* SnGe3As4 (space group P-6m2): r2SCAN+rVV10 volume 25.5 Å³/atom
* LaRu2SnN(112) slab (space group Cmcm): DFT-r2SCAN surface energy 1.24 J/m2
* Ba24AuZr5O36 (space group P-1): r2SCAN0 (remark: the magnetic order is undecided) largest atomic moment 0.34 μB, magnetisation 0.01 T
* CaP2O6N2H6(010) slab (space group P2_1/c): r2SCAN+rVV10 surface energy 0.81 J/m2
* SnSe5 (space group C2/m): r2SCAN+rVV10 bulk modulus 33 GPa
* InBrF2 (space group Imma): DFT-HSE06 theoretical band gap 1.77 eV
* LiHgGaF6 (space group P-31c), (10-10) surface: r2SCAN+rVV10 semilocal ionisation energy 8.70 eV, semilocal electron affinity 5.38 eV
* scheelite-type lutetium orthovanadate: r2SCAN+U shear modulus 67 GPa, Young's modulus 177 GPa